Calculated properties

DFT (PBE) predicts that the (100) surface of FeTeSe in Pmn21 (9.4 Å film) (remark: doubtful) has a WF of 4.86 eV.

DFT (r2SCAN) predicts that a 2D slab of monoclinic TiSnSe₄ in #10 (layer number N = 1) has a WF of 5.91 eV.